OH-terminated m-ZrO2(-111) (4.5 bridging OH nm⁻²), surface Zr atom (bonded to 7 O and H; 1.2 Å below the adsorbate-free surface's top heavy atom) beside intact adsorbed SiH2(NHtBu)2, coverage 0.75 × 10¹⁴ cm⁻² by PBEsol ΔSCF on r²SCAN+rVV10 geometries (remark: its lab check passed, but had no case like this; a bond of the surface opens; less sure for a transition metal in a compound) => E_B(Zr 3d5/2) − E_B(substrate Zr 3d5/2) 0.30 eV